First-principles data

Q: What does LAK on r2SCAN geometries give for heavily boron-doped 3C-SiC (F-43m) with 0.926% carbon-site substitution (4.5×10²⁰ cm⁻³) (periodic array of neutral dopants, at the undoped r2SCAN lattice, no spin-orbit coupling) (remark: not checked against measurements; its carriers are neither clearly free nor bound; the valence band edge is ill-defined)?
A: The computed mean energy of the majority-spin in-gap impurity band above the valence band maximum is 0.08 eV, the computed minimum energy E_min of the impurity-derived majority-spin gap states (vs. VBM) is 0.04 eV, the computed E_top − E_VBM of the majority-spin in-gap impurity band is 0.13 eV, the proportion of majority-spin in-gap impurity band states occupied by electrons is 95 %, the dopant (B) contribution to the spin-majority defect band in the gap is 11 % and the percentage of the dopant-induced majority-spin band in the gap residing on the atoms next to boron is 11 %.

Task: estimate the HSE06 result for C on B's site beside P on N's site in free-standing monolayer h-BN (remark: the conduction band edge is a weakly bound state; such values missed their lab check).
Answer: (0/+1) CTL below the CBM 3.19 eV and (-1/0) CTL below the CBM 0.11 eV

Task: estimate the r2SCAN+rVV10//rev-vdW-DF2 result for SiH3I adsorbed on Ni-terminated δ-Ni2Si(100) (axes b < a < c) (remark: the same calculation in rev-vdW-DF2 missed its lab check on binding energies).
Answer: harmonic ΔG_ads at 200 °C, 10 Pa -1.37 eV, harmonic ΔG_ads at 300 °C, 10 Pa -1.12 eV and harmonic ΔG_ads at 400 °C, 10 Pa -0.86 eV

Task: estimate the a collision-limit estimate on r2SCAN-D4//PBE0-D3(BJ) result for the gas-phase reaction RuCpH(CO)2 → RuH(CO)2 + Cp (remark: not checked against measurements).
Answer: log10 of an upper bound on the high-pressure rate constant in s⁻¹ at 200 °C -27.8, log10 of an upper bound on the high-pressure rate constant in s⁻¹ at 300 °C -19.3 and log10 of an upper bound on the high-pressure rate constant in s⁻¹ at 400 °C -13.3